At the r2SCANh level, Ca2Se3 (space group P-1) shows an average volume per atom of 26.5 Å³ per atom.
According to vdW-DF-cx, TiZrSi (space group Pnma) (fixed ZrNiSi cell) has a DOS within ~0.4 eV of E_F of 0.842 states/eV per atom.
At the r²SCAN level, Sn2Pb2HgTe5 (space group R3m) shows an average volume per atom of 32.6 Å³ per atom.
At the HISS+SOC level, Al5Co2Ta (space group I4/mmm) (under an applied pressure of 6 GPa) shows an average volume per atom of 12.8 Å³ per atom.
At the LDA level, CSe2 (space group Pbcn) shows an average volume per atom of 25.4 Å³ per atom.
According to mBJ, C7H7ClO4 (space group P-1) (under an applied pressure of 1 GPa) (remark: doubtful) has an electron effective mass m* of 7.47 mₑ.
According to r²SCAN, HfCaCl6 (space group R-3) has an E_f of -2.34 eV/atom.
According to GGA-PBEsol, ZnHgCu3 (space group C2/c) has an E_f of 0.04 eV/atom.